When Sc on Ti's site in rutile TiO2 (P42/mnm) (charge -1, atom: Ti with 6 O at 1.90 to 2.00 Å, 3.0 Å from the defect) is calculated with HSE06 ΔSCF on r2SCAN geometries (remark: such values missed their lab check, which had only other elements), the ΔE$_{B}$(Ti 2p) relative to the perfect crystal is -0.16 eV.